Computed values

formula; symmetry; functional; result
monoclinic CoRuF8; #12; r2SCAN; cell volume per atom 12.7 Å³ per atom
tetragonal Ra2CaBr6; #87; r2SCAN+rVV10; magnetic moment 0.00 μ_B/atom
orthorhombic CsFe2TeSe2; #63; r2SCANh; E_f -0.81 eV atom⁻¹
tetragonal CuAuI2; #111; HSE06; calculated band gap 2.27 eV